DFT results

Compound  Space group  Method  Enthalpy of formation [eV atom⁻¹]
cubic LiCu₃TiTe₄  P4̄3m  r2SCAN meta-GGA  -0.54
monoclinic Zr₂V₂N₃  C2/m  r2SCAN meta-GGA  -1.53